DFT results

Crystal, Symmetry, Method, Result
cubic YbCu₃Fe₄O₁₂, No. 204, r²SCAN+U, mean Bader basin volume (Yb) 12.1 Å³; mean Bader basin volume (Cu) 9.1 Å³; mean Bader basin volume (Fe) 7.2 Å³; mean Bader basin volume (O) 10.9 Å³
monoclinic Rb₂VCl₄F₂, No. 12, hybrid DFT (HSE06), computed band gap 3.01 eV
trigonal AgTa₂S₄, No. 164, r²SCAN+rVV10, mean Bader charge (Ag) 0.50 e; mean Bader charge (Ta) 1.75 e; mean Bader charge (S) -1.00 e
tetragonal Ba₂Pt₄AgGe₃, No. 115, DFT (r2SCAN), interband ε2 (3 eV) 8.2; interband ε2 (5 eV) 5.7
monoclinic Ag₃OsBr₂Cl₆, No. 12, r²SCAN+rVV10 shifted to the HSE06 gap, refractive index at long wavelengths 3.53; electronic permittivity 12.5; refractive index at 589 nm 1.86; birefringence at long wavelengths 1.399; birefringence at 589 nm 1.282; onset of direct absorption at 1 per μm 0.70 eV
triclinic SrBi₅O₉, No. 1, r²SCAN+rVV10, elastic constant (C11) 101 GPa; elastic constant (C12) 68.9 GPa; elastic constant (C13) 25.0 GPa; elastic constant (C22) 122 GPa; elastic constant (C23) 30.5 GPa; elastic constant (C33) 71.3 GPa
tetragonal Y₂IrPt₃Ge₄, No. 115, DFT (r2SCAN), elastic constant (C11) 204 GPa; elastic constant (C12) 119 GPa; elastic constant (C13) 138 GPa; elastic constant (C33) 204 GPa; elastic constant (C44) 52.6 GPa; elastic constant (C66) 76.8 GPa
LiFe(CO3)(SO4), P21, hybrid DFT (HSE06), computed band gap 3.33 eV
orthorhombic AgInSnS₄, No. 74, r²SCAN shifted to the HSE06 gap, refractive index at 589 nm (along a) 2.91; refractive index at 589 nm (along b) 2.93; refractive index at 589 nm (along c) 2.91
tetragonal LaPtGa₃, No. 119, DFT (r2SCAN), absorption of a small sphere in water (400 to 700 nm) 16 μm²/μm³; absorption of a small sphere in water (700 to 1350 nm) 6.6 μm²/μm³
rhombohedral RaFeO₃, No. 160, r²SCAN+U, electron mass (in the ab plane) 3.1 m_e
rhombohedral Na₄Y₃US₈, No. 166, hybrid DFT (HSE06), computed band gap 1.04 eV
triclinic C₁₅H₁₁CrNO₃, No. 2, r²SCAN+rVV10, nearest neighbours (N–H) 1.01 Å; nearest neighbours (H–C) 1.08 Å; nearest neighbours (C–O) 1.16 Å; nearest neighbours (N–C) 1.35 Å; nearest neighbours (C–C) 1.39 Å; nearest neighbours (Cr–C) 1.80 Å
Hf3Mo2Zn, Cmmm, DFT (r2SCAN), volume 18.1 Å³/atom
orthorhombic LaNi₄Sn, No. 65, DFT (r2SCAN), elastic constant (C44) 30.7 GPa; elastic constant (C55) 92.4 GPa; elastic constant (C66) 46.2 GPa
tetragonal VIr₂Zn, No. 123, DFT (r2SCAN), interband ε2 (0.5 eV) 30; interband ε2 (0.75 eV) 31; interband ε2 (1 eV) 25; interband ε2 (1.25 eV) 29; interband ε2 (1.5 eV) 34; interband ε2 (2 eV) 26